According to PBEsol, Hf solute substituting for Pt at the 60° dislocation with Burgers vector 1/2⟨110⟩ in platinum (Fm-3m) (b = 1/2⟨110⟩, line direction ⟨110⟩, slip plane (111), defect spacing of 8.3 Å along the line) has a distance between Hf and its closest neighboring atom in the bulk of 2.75 Å and a Löwdin partial charge of Hf in bulk material of 0.02 e.